DFT results

Crystal & Symmetry & System & Functional & Remark & Result \\
\hline
monoclinic HfO$_{2}$ & P2$_{1}$/c & Sn–Cu defect pair (Sn$_{\mathrm{Hf}}$–Cu$_{\mathrm{i}}$) & r2SCAN & some electrons of Sn_Hf–Cu_i(-3) may be the host's own; the host may rearrange around Sn_Hf–Cu_i(-3) & metastable E(-2/-3) - E$_{VBM}$ 4.18 eV \\
beta-Si$_{3}$N$_{4}$ & - & Ge–P defect pair (Ge$_{\mathrm{Si}}$–P$_{\mathrm{Si}}$) & r2SCAN & Ge_Si–P_Si(-5) has rearranged away from the named sites; some electrons of Ge_Si–P_Si(-5) may be the host's own; Ge_Si–P_Si(-5) may not be converged & metastable E(-4/-5) - E$_{VBM}$ 4.59 eV \\